Computed values

formula, symmetry, system, functional, result
CdZnTe2, P3m1, +1% biaxial strain in the (0001) plane, PET-MAD-S 1.6 (machine-learned potential), volume 32.2 Å³ per atom
Pb2ZrSnO6, I4/m, at 4 gigapascals, DFT (PBEsol), hole mass (harmonic mean over directions) 0.809 m_e
MnNi3, Pmmm, -, DFT (PBE), energy of formation -0.03 eV per atom
Pb2CoHgO4, P4/mmm, -, DFT (PBEsol), density 9.466 g/cm³; mean distance to the nearest neighbour 2.174 Å; lattice constant a 3.702 Å; lattice constant c 9.444 Å; mean distance from the Co site to its 4 nearest neighbours 1.851 Å